Simulation summary

Sn2ZnFeO6 (space group R3, no. 146)
functional: r2SCAN+rVV10
remark: doubtful: the run may have ended in a false, metastable or unconverged electronic or spin state
D(E) averaged from about 0.4 eV below to about 0.4 eV above EF: 0.287 states/eV per atom
spin polarization near the Fermi level: -94.34 %
largest atomic spin magnetic moment: 3.629 μ_B

RbCaCl3 (space group R3c), (11-20) surface, 15.1 Å film
functional: PBEsol
IP: 7.15 eV

ZrCo2Si2 (space group I4/mmm, no. 139), cadmium on the silicon site, 1 in 10
functional: r²SCAN
a: 3.758 Å
unit-cell edge length c: 9.694 Å
mean dopant–neighbour distance over the 5 closest atoms: 2.453 Å
volumetric strain based on volume per atom: 3.067 %

Ga3NAsSb (space group Imm2)
functional: MACE-MPA-0 (machine-learned potential)
remark: doubtful: it relaxed to a cell whose proportions differ from the given one's by over 8%
enthalpy of formation: -0.07 eV/atom

ZnFr4P2 (space group R-3m, no. 166), silicon on the phosphorus site, 1 in 8
functional: r2SCAN+D4
net spin magnetic moment per cell: 1 μ_B
largest atomic spin magnetic moment: 0.235 μ_B

defect stannite ZnGa2Se4 (space group I-42m), Si substituting for Ga, 1 in 10
functional: r²SCAN
substitution energy: 2.11 eV

VTiMnS4 (space group Cm, no. 8)
functional: HSE06
calculated band-gap energy: 0.00 eV

Li2O (space group P42/mnm), (001) surface, 12.2 Å film
functional: LDA
IP: 5.21 eV

VMgO3 (space group Cmcm, no. 63), calcium on the magnesium site, 1 in 6
functional: r²SCAN
net spin magnetic moment per cell: 6 μ_B
largest atomic spin magnetic moment: 0.805 μ_B

HfRh6Si4 (space group P-6m2), Co substituting for Rh (5-fold site), 1 in 18
functional: r²SCAN
D(E) averaged from about 0.4 eV below to about 0.4 eV above EF: 0.399 states/eV per atom

Ta5Mo3 (space group P4/mmm), (110) surface, 6.8 Å film
functional: r²SCAN
work function φ: 4.73 eV

PtSn2TaSe8 (space group P3m1, no. 156), phosphorus on the selenium site (site 5 of 8), 1 in 32
functional: r²SCAN
remark: doubtful: it includes the strain energy of another functional's geometry
substitution energy: 0.90 eV